Computed values

thermal ALD of Ru on Ru(0001) from Ru(C6H6)(tmm), then O3, then H2, doses: 10 Pa for 2 s then 100 Pa for 10 s then 100 Pa for 10 s, with 5 s purges, tmm: trimethylenemethane by a mean-field microkinetic model on RPBE//rev-vdW-DF2 (worse than guessing on published processes) (remark: this model missed its lab check; the model has no sink for the precursor's carbon, so any that stays limits growth; no growth of Ru, with solid RuO2 favoured; that may be false, as this functional puts deposition too far uphill) -> net Ru gain per ALD cycle at a substrate temperature of 100 °C 0.00 atoms/nm²